First-principles data

According to LDA, tetragonal HfZrC2 [#123] (-4.5% uniaxial strain along [100]) has a volume of 12.0 Å³/atom.